1. BrGdI (space group R3m): r²SCAN+rVV10 formation energy -1.74 eV/atom
2. BrH3N (space group Cm): rev-vdW-DF2 formation energy -0.30 eV/atom; vs lab value: N2H5Br(HBr) (solid): formation enthalpy -64.8 kcal/mol, or -0.281 eV/atom (298 K)
3. Ge2NiTm (space group Immm): PBE density 8.87 g/cm³, energy above competing phases -31 meV/atom, states at Fermi level 0.38 per eV per atom
4. HfZr2O6 (space group P42/nmc): r2SCAN electronic permittivity by r2SCAN 4.96